Crystal & Case & Method & Mean atomic charge of C from Bader analysis [e] & Mean atomic charge of Zr from Bader analysis [e] & Mean atomic charge of O from Bader analysis [e] \\
\hline
monoclinic (P21/c) ZrO2 with C on 12.5% of the cation sites & stress-free, one quasi-random Zr28C4O64 cell & r2SCAN+rVV10 & 2.38 & 2.67 & -1.32 \\
C-doped tetragonal ZrO₂ (P42/nmc) with 3.12% of the cation sites substituted & no applied stress, one SQS realization with cell contents Zr₃₁CO₆₄ & r2SCAN+rVV10 & 2.36 & 2.70 & -1.34 \\